Calculated properties

According to PET-OMat-S+D3(BJ) (machine-learned potential), orthorhombic Ga2BAs2Sb (Imm2) has a bulk modulus B_0 of 76 GPa.
At the DFT (PBEsol) level, tetragonal MnAg2 (P4/nmm) (remark: not the ground state) shows a bulk modulus B_0 of 120 GPa.
According to rVV10, rhombohedral Ge2BiSbSe6 (R3) has a bulk modulus B_0 of 31 GPa.
At the DFT (PBEsol) level, monoclinic In2Ga4AsP3Sb2 (C2) shows a bulk modulus B_0 of 62 GPa.
At the PET-OMAD-S (machine-learned potential) level, hexagonal Mg3Ir2RhAl3 (P-62m) shows a bulk modulus B_0 of 127 GPa.
According to MACE-MPA-0 (machine-learned potential), tetragonal LaZnGa3 (I-4m2) has a bulk modulus B_0 of 68 GPa.
According to HSE06+D3(BJ), HgP2 (P63/mmc) has a bulk modulus B_0 of 37 GPa.
At the DFT (PBEsol) level, rhombohedral ZnHg3S4 (R3m) shows a bulk modulus B_0 of 63 GPa.
At the DFT (PBEsol) level, tetragonal Sc2ZrZn (P4mm) shows a bulk modulus B_0 of 73 GPa.
At the optB88-vdW level, tetragonal Cs2TiBr4Cl2 (I4/mmm) shows a bulk modulus B_0 of 15 GPa.
According to PBEsol+D3, tetragonal Rb2AuH5 (I4mm) has a bulk modulus B_0 of 16 GPa.
At the PET-OMat-S+D3(BJ) (machine-learned potential) level, rhombohedral CdGaAsSe (R3m) shows a bulk modulus B_0 of 56 GPa.
At the DFT (PBEsol) level, cubic Ni2AuAg (Fm-3m) shows a bulk modulus B_0 of 178 GPa.
According to SevenNet-0 (machine-learned potential), orthorhombic Mo2PtRh (Pmm2) has a bulk modulus B_0 of 264 GPa.
According to DFT (PBEsol), cubic CaInF6 (Fm-3m) has a bulk modulus B_0 of 52 GPa.
At the rVV10 level, trigonal Ni4BiP3Te4 (P3m1) shows a bulk modulus B_0 of 46 GPa.
At the PET-OMat-S (machine-learned potential) level, Nb4Rh4Bi3Sb (P-43m) shows a bulk modulus B_0 of 123 GPa.
At the PET-MAD-S 1.6 (machine-learned potential) level, orthorhombic NbVW (Imma) shows a bulk modulus B_0 of 184 GPa.
According to DFT (PBEsol), trigonal Zr2TaRh9 (P-3m1) has a bulk modulus B_0 of 255 GPa.
According to DFT (PBEsol), trigonal In2GaPSb2 (P3m1) has a bulk modulus B_0 of 51 GPa.
At the DFT (PBEsol) level, Mn5Pt (Cmmm) (remark: doubtful) shows a bulk modulus B_0 of 184 GPa.
At the HSE06 hybrid DFT level, hexagonal ScAgGa (P-6m2) shows a bulk modulus B_0 of 90 GPa.
According to DFT (PBEsol), hexagonal CaRh3SiGe (P-6m2) has a bulk modulus B_0 of 161 GPa.
According to HSE06+D3(BJ), triclinic Bi3SbS4Br4 (P1) has a bulk modulus B_0 of 27 GPa.
At the PET-OMAD-S (machine-learned potential) level, hexagonal IrCuZn4Si2 (P-6m2) shows a bulk modulus B_0 of 128 GPa.
According to DFT (PBEsol), ScInS2 (R3m) has a bulk modulus B_0 of 53 GPa.
At the PET-OMAD-S (machine-learned potential) level, tetragonal Cs2Mg2PAs (P4mm) shows a bulk modulus B_0 of 22 GPa.
According to rigid-ion Morse (force field), trigonal CaZn5O6 (P31m) has a bulk modulus B_0 of 133 GPa.
At the HSE06 hybrid DFT level, monoclinic InAl4SbP4 (Cm) shows a bulk modulus B_0 of 78 GPa.
According to SevenNet-0 (machine-learned potential), tetragonal CaIr2Al3 (P4/mmm) (remark: doubtful: it relaxed to a cell whose proportions differ from the given one's by over 8%) has a bulk modulus B_0 of 122 GPa.
According to DFT (PBEsol), tetragonal TaPt2 (I4/mmm) has a bulk modulus B_0 of 277 GPa.
At the DFT (PBEsol) level, monoclinic Sn3PbO8 (Pm) shows a bulk modulus B_0 of 115 GPa.